Within revPBE, Nb1 Si4 Zr1 (#38) is found to have a formation energy of -0.5 eV/atom. Bi2 Na1 (#227) was studied in r²SCAN, where its bulk modulus equals 34 GPa. Within r²SCAN, F4 Hg1 Rb2 (#139) (at 1 GPa) is found to have an electron effective mass of 0.62 m_e. Within PBE+D3(BJ), delafossite AgInO₂ (#166) is found to have a bulk modulus of 111 GPa.